Calculated properties

- SrW2S6 [C2/m, No. 12]: r2SCAN meta-GGA mean distance from the S site to its 2 nearest neighbours 2.405 Å
- YCuS2 [C2/m, No. 12]: HSE06 hybrid DFT mean distance from the S site to its 2 nearest neighbours 2.374 Å
- K4NiPdS4 [C2/m, No. 12]: HSE06 hybrid DFT mean distance from the S site to its 2 nearest neighbours 2.309 Å
- InAlS2 [C2/c, No. 15]: DFT (PBEsol) mean distance from the S site to its 2 nearest neighbours 2.270 Å
- CsAlS2 [C2/c]: HSE06 hybrid DFT mean distance from the S site to its 2 nearest neighbours 2.253 Å